First-principles data

Crystal  Symmetry  Method  Result
AlNiSc2  P4/mmm, tetragonal  DFT (r2SCAN)  R(450 nm) 49 %; R(550 nm) 46 %; R(633 nm) 49 %; R(650 nm) 48 %
FeBrCl5  C2, monoclinic  r²SCAN+U+rVV10  average volume per atom 27 Å^3/atom